Computed values

[r2SCAN+rVV10] Tl3UTe4 (space group P2/c): mean Bader basin volume (Tl) = 32.2 Å³, mean Bader basin volume (U) = 22.7 Å³, mean Bader basin volume (Te) = 42.0 Å³
[r²SCAN] Zr3Zn (space group Pm-3n): mean Bader basin volume (Zr) = 19.7 Å³, mean Bader basin volume (Zn) = 23.4 Å³